HgCd₅S₃Se₃ in Cm (ε_biax = +2% in the (001) plane) was studied in DFT-PBEsol, where its strain energy per atom equals 3.828 meV/atom and its average of the two in-plane principal stresses (tension taken as positive) equals 1.232 GPa. Zn₄Mg₃O₇ in R3m (+2% equibiaxial strain in (11-20), other strain components zero) was studied in rigid-ion Morse (force field), where its strain energy per atom equals 8.748 meV/atom and its average of the two in-plane principal stresses (tension taken as positive) equals 5.656 GPa. In3GaAl2N6 in P3m1 (-3% uniaxial strain along [0001]) was studied in MACE-MPA-0+D3(BJ) (machine-learned potential), where its strain energy per atom equals 8.188 meV/atom and its uniaxial stress (+ tensile, − compressive) equals -6.332 GPa. MgIn in P4/mmm (-2% biaxial strain in the (110) plane) was studied in PET-OMat-S (machine-learned potential) (remark: doubtful: it relaxed to a cell whose proportions differ from the given one's by over 8%), where its strain energy per atom equals 3.964 meV/atom and its average of the two in-plane principal stresses (tension taken as positive) equals -1.443 GPa.